DFT results

At the DD-PBE0 on HSE06 geometries level, the (Se_Si + Au_Si) complex in diamond cubic silicon (charge 0, spin 1/2, about Cs symmetry, nucleus: Si with 3 Si at 2.32 to 2.33 Å and 1 Au at 2.35 Å, 2.35 Å from the atom with the most spin) (remark: sensitive to the k-mesh; the isotropic part lacks core polarization) shows an isotropic ²⁹Si hyperfine coupling a of 17.8 MHz and an axial ²⁹Si hyperfine coupling b (A∥ = a + 2b) of 0.50 MHz.